Simulation summary

Ti2Ta2Zn [Fmmm], (001) surface, 11.0 Å film; PBEsol+DMFT; maximum PM-phase persistent d-shell moment 0.262 μB; maximum equal-time d-shell moment 1.659 μB; ratio of the quasiparticle effective mass to the band mass 1.166
Hf3IrAu2Al3 [P-62m], (10-10) surface, 5.8 Å film; PBEsol; work function 3.7 eV
ScHfIr₂, (100)-oriented film, about 9 Å thick ({110} on the underlying cubic axes); MS1; work function 4.2 eV
cubic TaTcIrAl(110) [F-43m], 13.1 Å film; HSE12s (remark: doubtful: it includes the strain energy of another functional's geometry); surface energy σ 3.2 J/m²